Simulation summary

Calculations on Ga2Rh3W (P4/mmm, #123) with r2SCAN yield an absorption of a small sphere in water (400 to 700 nm) of 12 μm²/μm³ and an absorption of a small sphere in water (700 to 1350 nm) of 4.0 μm²/μm³.
Calculations on Zn2RhLa (Cmcm, #63) with r2SCAN yield an absorption of a small sphere in water (400 to 700 nm) of 16 μm²/μm³ and an absorption of a small sphere in water (700 to 1350 nm) of 6.0 μm²/μm³.
Calculations on Cu3Ge (I4/mmm) with r2SCAN yield an absorption of a small sphere in water (400 to 700 nm) of 22 μm²/μm³ and an absorption of a small sphere in water (700 to 1350 nm) of 2.7 μm²/μm³.
Calculations on Mg6Pd2Ag (P-3m1) with r2SCAN yield an absorption of a small sphere in water (400 to 700 nm) of 21 μm²/μm³ and an absorption of a small sphere in water (700 to 1350 nm) of 3.8 μm²/μm³.
Calculations on Nb2BS MAX phase with r2SCAN yield an absorption of a small sphere in water (400 to 700 nm) of 16 μm²/μm³ and an absorption of a small sphere in water (700 to 1350 nm) of 6.5 μm²/μm³.
With r2SCAN, we obtain for Ba2NiPt6Si (R-3m) an absorption of a small sphere in water (400 to 700 nm) of 14 μm²/μm³ and an absorption of a small sphere in water (700 to 1350 nm) of 3.8 μm²/μm³.
With r2SCAN, we obtain for InAuSm (P-62m, #189) an absorption of a small sphere in water (400 to 700 nm) of 14 μm²/μm³ and an absorption of a small sphere in water (700 to 1350 nm) of 4.3 μm²/μm³.
Calculations on Ca2LaAg3 (Cmmm) with r2SCAN yield an absorption of a small sphere in water (400 to 700 nm) of 36 μm²/μm³ and an absorption of a small sphere in water (700 to 1350 nm) of 7.9 μm²/μm³.
With r2SCAN+rVV10, we obtain for In2Bi2Se5 (P-3m1, #164) an absorption of a small sphere in water (400 to 700 nm) of 9.4 μm²/μm³ and an absorption of a small sphere in water (700 to 1350 nm) of 3.1 μm²/μm³.
Calculations on Au3CuMg4 (R-3m, #166) with r2SCAN yield an absorption of a small sphere in water (400 to 700 nm) of 8.8 μm²/μm³ and an absorption of a small sphere in water (700 to 1350 nm) of 2.3 μm²/μm³.
Calculations on Sc3AsP2 (Pnma, #62) with r2SCAN yield an absorption of a small sphere in water (400 to 700 nm) of 13 μm²/μm³ and an absorption of a small sphere in water (700 to 1350 nm) of 3.8 μm²/μm³.
Calculations on Ga2Zn4Ag5 (C2/m, #12) with r2SCAN yield an absorption of a small sphere in water (400 to 700 nm) of 11 μm²/μm³ and an absorption of a small sphere in water (700 to 1350 nm) of 2.1 μm²/μm³.
With r2SCAN+rVV10, we obtain for Bi2Au2Sb (R-3m, #166) an absorption of a small sphere in water (400 to 700 nm) of 5.4 μm²/μm³ and an absorption of a small sphere in water (700 to 1350 nm) of 1.3 μm²/μm³.
With r2SCAN, we obtain for Eu2O2Te (I4/mmm, #139) an absorption of a small sphere in water (400 to 700 nm) of 3.6 μm²/μm³ and an absorption of a small sphere in water (700 to 1350 nm) of 25 μm²/μm³.
Calculations on AuPtTe4 (C2/m, #12) with r2SCAN+rVV10 yield an absorption of a small sphere in water (400 to 700 nm) of 17 μm²/μm³ and an absorption of a small sphere in water (700 to 1350 nm) of 2.8 μm²/μm³.
With r2SCAN, we obtain for NiHf4Ge (I422, #97) an absorption of a small sphere in water (400 to 700 nm) of 18 μm²/μm³ and an absorption of a small sphere in water (700 to 1350 nm) of 4.8 μm²/μm³.
Calculations on ZnCu6RhSr2 (C2/m, #12) with r2SCAN yield an absorption of a small sphere in water (400 to 700 nm) of 20 μm²/μm³ and an absorption of a small sphere in water (700 to 1350 nm) of 5.5 μm²/μm³.
Calculations on ZnPtPdZr (F-43m, #216) with r2SCAN yield an absorption of a small sphere in water (400 to 700 nm) of 19 μm²/μm³ and an absorption of a small sphere in water (700 to 1350 nm) of 7.1 μm²/μm³.
With r2SCAN, we obtain for Cu2ScY (Amm2, #38) an absorption of a small sphere in water (400 to 700 nm) of 26 μm²/μm³ and an absorption of a small sphere in water (700 to 1350 nm) of 5.7 μm²/μm³.
With r2SCAN, we obtain for CeIr2Ge2 (P4/nmm) an absorption of a small sphere in water (400 to 700 nm) of 16 μm²/μm³ and an absorption of a small sphere in water (700 to 1350 nm) of 5.5 μm²/μm³.
With r2SCAN, we obtain for TaAlB (Cmcm) an absorption of a small sphere in water (400 to 700 nm) of 7.9 μm²/μm³ and an absorption of a small sphere in water (700 to 1350 nm) of 8.0 μm²/μm³.
Calculations on Sn6V6Er (P6/mmm, #191) with r2SCAN yield an absorption of a small sphere in water (400 to 700 nm) of 14 μm²/μm³ and an absorption of a small sphere in water (700 to 1350 nm) of 5.6 μm²/μm³.
With r2SCAN, we obtain for Cu15PtNi4 (P4/mmm, #123) an absorption of a small sphere in water (400 to 700 nm) of 18 μm²/μm³ and an absorption of a small sphere in water (700 to 1350 nm) of 4.4 μm²/μm³.
With r2SCAN, we obtain for AuCuPdMg (Pmmm, #47) an absorption of a small sphere in water (400 to 700 nm) of 21 μm²/μm³ and an absorption of a small sphere in water (700 to 1350 nm) of 3.7 μm²/μm³.
Calculations on CuAu6 (P4/mmm) with r2SCAN yield an absorption of a small sphere in water (400 to 700 nm) of 27 μm²/μm³ and an absorption of a small sphere in water (700 to 1350 nm) of 2.8 μm²/μm³.
With r2SCAN, we obtain for AlPt12Hf3 (P4/mmm, #123) an absorption of a small sphere in water (400 to 700 nm) of 7.8 μm²/μm³ and an absorption of a small sphere in water (700 to 1350 nm) of 2.1 μm²/μm³.
With r2SCAN, we obtain for Al2In4Ca3 (C2/m, #12) an absorption of a small sphere in water (400 to 700 nm) of 15 μm²/μm³ and an absorption of a small sphere in water (700 to 1350 nm) of 3.9 μm²/μm³.
Calculations on GaY4PS2 (P2/m, #10) with r2SCAN yield an absorption of a small sphere in water (400 to 700 nm) of 20 μm²/μm³ and an absorption of a small sphere in water (700 to 1350 nm) of 9.7 μm²/μm³.
With r2SCAN, we obtain for In5Ag12Sr2 (R-3m, #166) an absorption of a small sphere in water (400 to 700 nm) of 22 μm²/μm³ and an absorption of a small sphere in water (700 to 1350 nm) of 2.5 μm²/μm³.
Calculations on GaSnBi2 (P4/mmm) with r2SCAN+rVV10 yield an absorption of a small sphere in water (400 to 700 nm) of 6.7 μm²/μm³ and an absorption of a small sphere in water (700 to 1350 nm) of 2.1 μm²/μm³.
With r2SCAN, we obtain for CoFe (Cmmm, #65) an absorption of a small sphere in water (400 to 700 nm) of 15 μm²/μm³ and an absorption of a small sphere in water (700 to 1350 nm) of 6.2 μm²/μm³.
With r2SCAN, we obtain for AuPtMgSc (F-43m, #216) an absorption of a small sphere in water (400 to 700 nm) of 34 μm²/μm³ and an absorption of a small sphere in water (700 to 1350 nm) of 1.9 μm²/μm³.